1. BaCaAs [I4/mmm]: r2SCAN+rVV10 first-neighbor distance r(Ca–As) 3.17 Å, first-neighbor distance r(Ba–As) 3.41 Å
2. Sc6TiS8 [Fm-3m]: r2SCAN first-neighbor distance r(Ti–S) 2.56 Å, first-neighbor distance r(Sc–S) 2.59 Å
3. Na₂USnS₄ [P2/m]: r2SCAN first-neighbor distance r(U–S) 2.67 Å, first-neighbor distance r(Sn–S) 2.87 Å, first-neighbor distance r(Na–S) 2.89 Å
4. Zn₂Al [P3̄m1]: r2SCAN closest Zn–Zn contact distance 2.69 Å, first-neighbor distance r(Zn–Al) 2.75 Å